Mn2FeRh4Sn (Pmmn), (001) surface by RPBE → oxygen adsorption energy calculated with the RPBE functional 0.62 eV
HfTa2B2C2 (P-6m2), (0001) surface by RPBE → oxygen adsorption energy calculated with the RPBE functional -2.04 eV
(10-10)-oriented hexagonal rhenium diboride surface (P63/mmc) by RPBE → oxygen adsorption energy calculated with the RPBE functional -0.41 eV
Ti5Ag4 (P4/nmm), (001) surface by RPBE → oxygen adsorption energy calculated with the RPBE functional 1.26 eV
(010)-oriented Sn4Pt3CuTe4 surface (P1), slab: large by RPBE → oxygen adsorption energy calculated with the RPBE functional 0.68 eV, RPBE-calculated adsorption energy E_ads for CO -0.52 eV, energy of adsorption of O minus that of CO using the Hammer–Hansen–Nørskov revised PBE (RPBE) functional 1.20 eV
(100)-oriented ThPd6LaSe4S4 surface (P2/m) by RPBE → oxygen adsorption energy calculated with the RPBE functional 0.40 eV, RPBE-calculated adsorption energy E_ads for CO -1.18 eV, energy of adsorption of O minus that of CO using the Hammer–Hansen–Nørskov revised PBE (RPBE) functional 1.57 eV
(112)-oriented Pt6LaSrP2 surface (P2/m) by RPBE → oxygen adsorption energy calculated with the RPBE functional 0.18 eV, RPBE-calculated adsorption energy E_ads for CO -1.05 eV, energy of adsorption of O minus that of CO using the Hammer–Hansen–Nørskov revised PBE (RPBE) functional 1.24 eV
Pd6CuSn2 (P42/mnm), (301) surface by RPBE → oxygen adsorption energy calculated with the RPBE functional 1.34 eV, RPBE-calculated adsorption energy E_ads for CO -1.17 eV, energy of adsorption of O minus that of CO using the Hammer–Hansen–Nørskov revised PBE (RPBE) functional 2.52 eV
PtSbTe (P213), (100) surface, slab: large by RPBE → oxygen adsorption energy calculated with the RPBE functional 1.60 eV, RPBE-calculated adsorption energy E_ads for CO -0.32 eV, energy of adsorption of O minus that of CO using the Hammer–Hansen–Nørskov revised PBE (RPBE) functional 1.92 eV
(113)-oriented Au10Ag2Cu21Pd3 surface (C2/m) by RPBE → oxygen adsorption energy calculated with the RPBE functional 0.85 eV
(101)-oriented Pd4CsSe2Cl4 surface (I-4m2) by RPBE (remark: relaxed again to a volume 9% larger than its try's) → oxygen adsorption energy calculated with the RPBE functional 1.65 eV, RPBE-calculated adsorption energy E_ads for OOH 3.50 eV, energy of adsorption of O minus that of OOH using the Hammer–Hansen–Nørskov revised PBE (RPBE) functional -1.85 eV
(0001)-oriented InPtPdNa2 surface (P3m1) by RPBE (remark: relaxed again to a volume 10% larger than its try's) → oxygen adsorption energy calculated with the RPBE functional 0.53 eV, RPBE-calculated adsorption energy E_ads for CO -1.11 eV, energy of adsorption of O minus that of CO using the Hammer–Hansen–Nørskov revised PBE (RPBE) functional 1.64 eV
(111)-oriented Pt2CrMg surface (P4/mmm) by RPBE → oxygen adsorption energy calculated with the RPBE functional -0.39 eV, RPBE-calculated adsorption energy E_ads for CO -0.96 eV, energy of adsorption of O minus that of CO using the Hammer–Hansen–Nørskov revised PBE (RPBE) functional 0.57 eV
(0001)-oriented Ni7Yb3B2 surface (P63/mmc) by RPBE → oxygen adsorption energy calculated with the RPBE functional -1.12 eV
(112)-oriented In2Tl2PtPd3Ba2 surface (P-4m2) by RPBE → oxygen adsorption energy calculated with the RPBE functional 0.21 eV, RPBE-calculated adsorption energy E_ads for CO -1.06 eV, energy of adsorption of O minus that of CO using the Hammer–Hansen–Nørskov revised PBE (RPBE) functional 1.27 eV
(11-21)-oriented PdMnGe surface (P-62m), slab: large by RPBE → oxygen adsorption energy calculated with the RPBE functional 0.30 eV
(0001)-oriented Bi3Pd surface (P-3m1) by RPBE → oxygen adsorption energy calculated with the RPBE functional 1.07 eV, RPBE-calculated adsorption energy E_ads for OH 0.67 eV, energy of adsorption of O minus that of OH using the Hammer–Hansen–Nørskov revised PBE (RPBE) functional 0.39 eV
(110)-oriented Mn4CrSi2 surface (Ibam) by RPBE → oxygen adsorption energy calculated with the RPBE functional -0.88 eV, carbon adsorption energy calculated with the RPBE functional 1.51 eV, difference in energy of adsorption (C minus O) at the GGA-RPBE level 2.39 eV
(0001)-oriented PdTeS surface (P3m1) by RPBE → oxygen adsorption energy calculated with the RPBE functional 1.45 eV, RPBE-calculated adsorption energy E_ads for OH 0.96 eV, energy of adsorption of O minus that of OH using the Hammer–Hansen–Nørskov revised PBE (RPBE) functional 0.49 eV
(101)-oriented NbFe2Mn6N9 surface (C2/m) by RPBE → oxygen adsorption energy calculated with the RPBE functional 1.45 eV, RPBE-calculated adsorption energy E_ads for CO -0.44 eV, energy of adsorption of O minus that of CO using the Hammer–Hansen–Nørskov revised PBE (RPBE) functional 1.89 eV
(211)-oriented Pt4Co5Ge surface (P4/m), slab: large by RPBE → oxygen adsorption energy calculated with the RPBE functional 0.62 eV
TaZr5C6 (C2/m), slab: large by RPBE → oxygen adsorption energy calculated with the RPBE functional 0.03 eV, RPBE-calculated adsorption energy E_ads for OH -0.08 eV, energy of adsorption of O minus that of OH using the Hammer–Hansen–Nørskov revised PBE (RPBE) functional 0.11 eV
(111)-oriented Rh6RuMg4P6 surface (Im-3m) by RPBE → oxygen adsorption energy calculated with the RPBE functional 0.15 eV, RPBE-calculated adsorption energy E_ads for CO -1.36 eV, energy of adsorption of O minus that of CO using the Hammer–Hansen–Nørskov revised PBE (RPBE) functional 1.51 eV
(011)-oriented AlGaPt8Ge6 surface (Pm), slab: large by RPBE → oxygen adsorption energy calculated with the RPBE functional 0.64 eV, RPBE-calculated adsorption energy E_ads for CO -0.66 eV, energy of adsorption of O minus that of CO using the Hammer–Hansen–Nørskov revised PBE (RPBE) functional 1.30 eV
(111)-oriented pyrochlore Ir2Ca2O7 surface by RPBE → oxygen adsorption energy calculated with the RPBE functional 1.54 eV, chlorine adsorption energy calculated with the RPBE functional -0.61 eV, difference in energy of adsorption (O minus Cl) at the GGA-RPBE level 2.15 eV
(011)-oriented SnAlPt8Ge6 surface (Pm), slab: large by RPBE → oxygen adsorption energy calculated with the RPBE functional 0.56 eV, RPBE-calculated adsorption energy E_ads for CO -0.72 eV, energy of adsorption of O minus that of CO using the Hammer–Hansen–Nørskov revised PBE (RPBE) functional 1.29 eV
(001)-oriented Ni5SiBi surface (I4/mmm) by RPBE → oxygen adsorption energy calculated with the RPBE functional 1.65 eV, RPBE-calculated adsorption energy E_ads for OH 0.74 eV, energy of adsorption of O minus that of OH using the Hammer–Hansen–Nørskov revised PBE (RPBE) functional 0.91 eV
(001)-oriented Au11AgCu10Pd2 surface (P-4m2) by RPBE → oxygen adsorption energy calculated with the RPBE functional 2.31 eV, RPBE-calculated adsorption energy E_ads for OOH 4.23 eV, energy of adsorption of O minus that of OOH using the Hammer–Hansen–Nørskov revised PBE (RPBE) functional -1.92 eV
(110)-oriented Cu3LaO4 surface (Pm-3n) by RPBE → oxygen adsorption energy calculated with the RPBE functional 2.26 eV, chlorine adsorption energy calculated with the RPBE functional -0.28 eV, difference in energy of adsorption (O minus Cl) at the GGA-RPBE level 2.54 eV
PdHf (Pnma) by RPBE → oxygen adsorption energy calculated with the RPBE functional -1.99 eV
(0001)-oriented V3Mn2CoO8 surface (R-3m) by RPBE (remark: relaxed again into space group C2) → oxygen adsorption energy calculated with the RPBE functional 0.59 eV, RPBE-calculated adsorption energy E_ads for CO -1.80 eV, energy of adsorption of O minus that of CO using the Hammer–Hansen–Nørskov revised PBE (RPBE) functional 2.38 eV
(21-31)-oriented In6Ni21MgN7 surface (R-3) by RPBE → oxygen adsorption energy calculated with the RPBE functional 0.17 eV, RPBE-calculated adsorption energy E_ads for CO -1.50 eV, energy of adsorption of O minus that of CO using the Hammer–Hansen–Nørskov revised PBE (RPBE) functional 1.67 eV